r2SCAN+rVV10 run on monolayer MoS2, after replacing 2.9 S per nm² by F, 1.40 nm² cell (remark: from a provisional projection) finished: baseline mean ICOHP per surviving Mo–S back bond, prior to modification, surface Mo that goes on to bond 1 added F = -3.46 eV, mean ICOHP of the intact Mo–S back bonds after modification, for surface Mo bonded to 1 added F = -3.51 eV